First-principles data

Th2Ir2Pb (P4/mbm, No. 127) by r2SCAN → mean atomic volume 23.6 Å3/atom